Simulation summary

Q: What does optB86b-vdW give for cubic ordered Ge0.875Si0.125F4 in I-43m?
A: The formation energy is -2.51 eV atom⁻¹.

Q: What does r2SCAN+rVV10 give for hexagonal InCe2 in P6_3/mmc?
A: The cell volume per atom is 29.4 Å³/atom.

Task: estimate the the study of a defect in HSE06 (with r2SCAN+rVV10's lattice and size correction) result for Nb replacing Bi (Nb_Bi) in monoclinic Bi2BaO4 in C2/m.
Answer: depth of the defect donor level from the conduction band edge (HSE06 hybrid functional) 1.16 eV and deepest defect transition level measured from the nearer of the VBM and CBM (HSE06) 1.16 eV

Task: estimate the r2SCAN+rVV10 result for Y5SiSe5 in C2/m.
Answer: net magnetic moment μ 0.00 μB/atom